{"formula": "Al1 O6 Ti1 Y2", "sg": "#123", "xc": "MACE-MPA-0 (machine-learned potential)", "remark": "without LO-TO splitting", "highest optical phonon frequency at Γ [cm^-1]": 711}